Calculated properties

At the HSE06 level, BaMnAl3 (space group Pm-3m) (remark: doubtful) shows a near-Fermi-level density of states (DOS, window half-width ≈ 0.4 eV) of 0.272 states/eV per atom.
At the r²SCAN level, Ag_Y^{0} in Mg3Y3AgCuZn (space group P-6) (27-atom cell, from the pure elements) shows a formation energy of 1.39 eV.